- Al(SO$_{4}$)F (C2/c), p-type carriers: r2SCAN + spin-orbit coupling Seebeck coefficient at 600 K and a carrier concentration of 1e+18 cm⁻³ 784 uV/K, Seebeck coefficient at 600 K and a carrier concentration of 1e+19 cm⁻³ 586 uV/K, Seebeck coefficient at 600 K and a carrier concentration of 1e+20 cm⁻³ 389 uV/K, Seebeck coefficient at 600 K and a carrier concentration of 1e+21 cm⁻³ 199 uV/K
- Ca$_{2}$SeS (R-3m): r2SCAN wavenumber of the most intense infrared band 211 cm-1, highest infrared intensity among the vibrational modes 932 km/mol, ΣI_IR 1509 km/mol, highest polar longitudinal optical phonon frequency 318 cm-1